First-principles data

We ran DFT (r2SCAN) on Ti₃MoSi₂ [Fmm2, orthorhombic] (uniaxial strain ε = +1% along [010]) and found that its volume is 15.1 Å³/atom.